Simulation summary

## monoclinic manganese thiogallate
r2SCAN results
rms displacement at 298 K (S, a): 0.106 Å
rms displacement at 298 K (S, b): 0.101 Å
rms displacement at 298 K (S, c): 0.096 Å

## ordered Mg0.4Cd0.6Se (I-4m2)
r2SCAN+rVV10 results
highest mode slope: 6.1 cm-1/GPa
highest mode Gruneisen parameter: 1.01
least Gruneisen parameter of modes from 50 cm-1: -2.1
bulk modulus: 53 GPa

## CaMg2ZnF8 (Cmmm)
r2SCAN results
isochoric specific heat at 298 K: 0.823 J/(g K)

## nickel metasilicate (C2/c), T/K = 300
r2SCAN+U results
lattice thermal conductivity: 5.7 W/(m K)
isotopically pure lattice thermal conductivity: 5.8 W/(m K)
lattice thermal conductivity in 100 nm grains: 4.3 W/(m K)
lattice thermal diffusivity: 2.2 mm²/s
isochoric heat capacity: 2.58 MJ/(m³ K)
heat capacity weighted anharmonic linewidth percent of frequency: 1.8

## FeCo (Fd-3m)
r2SCAN results
mean phonon frequency (Fe): 233 cm-1
mean phonon frequency (Co): 218 cm-1

## CuSnSbSe3 (P21/m), positive charge carriers (holes)
HSE06 + spin-orbit coupling results
Seebeck coefficient at 300 K (doping 1e+18 per cm³): 495 μV/K
Seebeck coefficient at 300 K (doping 1e+19 per cm³): 299 μV/K
Seebeck coefficient at 300 K (doping 1e+20 per cm³): 123 μV/K
Seebeck coefficient at 300 K (doping 1e+21 per cm³): 40 μV/K

## ordered SnSe0.5S0.5 (P21/m)
r2SCAN and r2SCAN+rVV10 results
static dielectric constant: 29.3

## Mg2GaPN4 (Pmn21), T/K = 300
r2SCAN results
lattice thermal conductivity: 43 W/(m K)
isotopically pure lattice thermal conductivity: 45 W/(m K)
lattice thermal conductivity in 100 nm grains: 16 W/(m K)
lattice thermal diffusivity: 18 mm²/s
isochoric heat capacity: 2.43 MJ/(m³ K)
heat capacity weighted anharmonic linewidth percent of frequency: 0.56